crystal	system	theory	remark	stable charge across the gap of amorphous Si3N4 [e]
an O vacancy with added S near the interface of SiO2 on Si3N4	0.2 Å into the amorphous Si3N4 from interface 1	r²SCAN	one site in one model; shallow levels aren't counted	0.00